Calculated properties

1. Mg2Ge in P4/nmm: DFT (r2SCAN) plasma energy 3.89 eV, square root of the mean-square Fermi velocity 6.49 ×10⁵ m/s, figure of merit ρ_0λ 23.0 ×10⁻¹⁶ Ω m², minimum plasma frequency 2.85 eV, maximum plasma frequency 4.32 eV, product of resistivity and electron mean free path along the most favourable axis 19.2 ×10⁻¹⁶ Ω m²
2. Fe3Rh4Ge in P4/mmm, No. 123: DFT (r2SCAN) plasma energy 3.34 eV, square root of the mean-square Fermi velocity 3.95 ×10⁵ m/s, figure of merit ρ_0λ 18.7 ×10⁻¹⁶ Ω m², minimum plasma frequency 2.40 eV, maximum plasma frequency 4.69 eV, product of resistivity and electron mean free path along the most favourable axis 9.77 ×10⁻¹⁶ Ω m²
3. LuNi4Sn in F-43m, No. 216: DFT (r2SCAN) plasma energy 2.99 eV, square root of the mean-square Fermi velocity 2.78 ×10⁵ m/s, figure of merit ρ_0λ 16.2 ×10⁻¹⁶ Ω m²
4. YRhSi3 in Cmmm: DFT (r2SCAN) plasma energy 3.91 eV, square root of the mean-square Fermi velocity 4.91 ×10⁵ m/s, figure of merit ρ_0λ 17.6 ×10⁻¹⁶ Ω m², minimum plasma frequency 2.71 eV, maximum plasma frequency 4.53 eV, product of resistivity and electron mean free path along the most favourable axis 13.7 ×10⁻¹⁶ Ω m²
5. VWIr6 in P-6m2: DFT (r2SCAN) plasma energy 4.85 eV, square root of the mean-square Fermi velocity 5.27 ×10⁵ m/s, figure of merit ρ_0λ 11.9 ×10⁻¹⁶ Ω m², minimum plasma frequency 4.51 eV, maximum plasma frequency 5.46 eV, product of resistivity and electron mean free path along the most favourable axis 9.82 ×10⁻¹⁶ Ω m²
6. LiCeNi4 in F-43m: DFT (r2SCAN) plasma energy 2.85 eV, square root of the mean-square Fermi velocity 1.73 ×10⁵ m/s, figure of merit ρ_0λ 11.4 ×10⁻¹⁶ Ω m²
7. Mg3In4Sn in C2/m: DFT (r2SCAN) plasma energy 7.74 eV, square root of the mean-square Fermi velocity 11.9 ×10⁵ m/s, figure of merit ρ_0λ 10.4 ×10⁻¹⁶ Ω m², minimum plasma frequency 6.69 eV, maximum plasma frequency 8.24 eV, product of resistivity and electron mean free path along the most favourable axis 9.41 ×10⁻¹⁶ Ω m²
8. Ca2Pd3P4 in I4/mmm, No. 139: DFT (r2SCAN) plasma energy 3.94 eV, square root of the mean-square Fermi velocity 5.45 ×10⁵ m/s, figure of merit ρ_0λ 19.1 ×10⁻¹⁶ Ω m², minimum plasma frequency 1.56 eV, maximum plasma frequency 4.70 eV, product of resistivity and electron mean free path along the most favourable axis 13.5 ×10⁻¹⁶ Ω m²
9. Yb3Ga8 in Immm, No. 71: DFT (r2SCAN) plasma energy 3.60 eV, square root of the mean-square Fermi velocity 4.24 ×10⁵ m/s, figure of merit ρ_0λ 17.4 ×10⁻¹⁶ Ω m², minimum plasma frequency 2.26 eV, maximum plasma frequency 4.22 eV, product of resistivity and electron mean free path along the most favourable axis 11.7 ×10⁻¹⁶ Ω m²
10. ZrPdAg in P63/mmc, No. 194: DFT (r2SCAN) plasma energy 4.70 eV, square root of the mean-square Fermi velocity 4.94 ×10⁵ m/s, figure of merit ρ_0λ 12.0 ×10⁻¹⁶ Ω m², minimum plasma frequency 3.81 eV, maximum plasma frequency 6.11 eV, product of resistivity and electron mean free path along the most favourable axis 7.39 ×10⁻¹⁶ Ω m²
11. ScNiZn in Cmcm, No. 63: DFT (r2SCAN) plasma energy 4.75 eV, square root of the mean-square Fermi velocity 4.72 ×10⁵ m/s, figure of merit ρ_0λ 11.4 ×10⁻¹⁶ Ω m², minimum plasma frequency 4.17 eV, maximum plasma frequency 5.68 eV, product of resistivity and electron mean free path along the most favourable axis 9.26 ×10⁻¹⁶ Ω m²
12. YSc2MgGa4 in R-3m, No. 166: DFT (r2SCAN) plasma energy 4.30 eV, square root of the mean-square Fermi velocity 5.31 ×10⁵ m/s, figure of merit ρ_0λ 14.9 ×10⁻¹⁶ Ω m², minimum plasma frequency 4.13 eV, maximum plasma frequency 4.63 eV, product of resistivity and electron mean free path along the most favourable axis 12.8 ×10⁻¹⁶ Ω m²
13. SrFe2PN in Cmcm, No. 63: DFT (r2SCAN) plasma energy 0.82 eV, square root of the mean-square Fermi velocity 1.84 ×10⁵ m/s, figure of merit ρ_0λ 159 ×10⁻¹⁶ Ω m², minimum plasma frequency 0.52 eV, maximum plasma frequency 1.08 eV, product of resistivity and electron mean free path along the most favourable axis 114 ×10⁻¹⁶ Ω m²
14. CaCuIn3 in Pnma: DFT (r2SCAN) plasma energy 4.21 eV, square root of the mean-square Fermi velocity 7.14 ×10⁵ m/s, figure of merit ρ_0λ 21.1 ×10⁻¹⁶ Ω m², minimum plasma frequency 2.23 eV, maximum plasma frequency 5.48 eV, product of resistivity and electron mean free path along the most favourable axis 12.8 ×10⁻¹⁶ Ω m²
15. Sc2AsTe in P63/mmc: DFT (r2SCAN) plasma energy 3.25 eV, square root of the mean-square Fermi velocity 4.14 ×10⁵ m/s, figure of merit ρ_0λ 19.8 ×10⁻¹⁶ Ω m², minimum plasma frequency 1.10 eV, maximum plasma frequency 3.90 eV, product of resistivity and electron mean free path along the most favourable axis 13.8 ×10⁻¹⁶ Ω m²
16. La2MgCoAl in P4/mmm, No. 123: DFT (r2SCAN) plasma energy 3.42 eV, square root of the mean-square Fermi velocity 3.85 ×10⁵ m/s, figure of merit ρ_0λ 18.2 ×10⁻¹⁶ Ω m², minimum plasma frequency 3.38 eV, maximum plasma frequency 3.49 eV, product of resistivity and electron mean free path along the most favourable axis 16.2 ×10⁻¹⁶ Ω m²